First-principles data

(11-20) NiTeSe surface in P3m1, 3.7 Å film | LDA | electronic DOS in a window of about ±0.2 eV centered on the Fermi energy 0.451 states/eV per atom
Zr2N in P42/mnm, N-site O (O_{N}), 1 in 8 | LAK | electronic DOS in a window of about ±0.4 eV centered on the Fermi energy 0.416 states/eV per atom
In2Sc2YN5 in R3m, neutral Y-on-In antisite (Y_{In}) (site 1 of 2), 30-atom cell, from the pure elements | PBEsol (remark: doubtful: it includes the strain energy of another functional's geometry) | E_f -3.93 eV
(10-10) Zr3CN2 surface in P-3m1, 8.5 Å film | RPBE | electronic DOS in a window of about ±0.2 eV centered on the Fermi energy 0.319 states/eV per atom
(0 1 0) ordered Ga0.5Al0.5N surface in Cm, 7.9 Å film | HSE06@PBE | ionization potential (IP) 6.59 eV
(1 0 0) HfO2 surface in P42/nmc, 9.0 Å film | PBE | surface energy 1.44 J/m^2
Al2Mo4CN in P-3m1 | MACE-MPA-0 (machine-learned potential) | C44 100.1 GPa
Co5Pt in P2/m, (001) surface, 12.2 Å film | PBEsol | calculated band gap 0.00 eV
Al2ScYN4 in Pmmm | PBEsol | atomic volume 10.9 Å³ per atom
PbSiGe2 in Pmn21, (100) surface, 8.4 Å film | PBE | conduction band minimum below the vacuum level 4.42 eV
MoTaS4 in Pmmn | r2SCAN+D3(BJ) | electronic DOS in a window of about ±0.4 eV centered on the Fermi energy 0.384 states/eV per atom
(0 1 0) ordered GaP0.4As0.4Sb0.2 surface in Cm, 8.0 Å film | LDA | ionization potential (IP) 5.08 eV
wurtzite CdSe in P63mc, (10-10) surface, 11.2 Å film | GLLB-SC | calculated band gap 2.26 eV [measured: bulk CdSe (P63mc): band gap 1.8 eV (295 K)]
GaBAsSb in R3m, neutral Ga self-interstitial (Ga_{i}), 28-atom cell, from the pure elements | LDA | E_f 3.19 eV
(1 0 0) NiPdGe2 surface in Pmn21, 3.6 Å film | RPBE | WF 4.72 eV
(0 1 0) ordered MgSe0.25Te0.75 surface in Cm, 6.8 Å film | PBE | calculated band gap 2.56 eV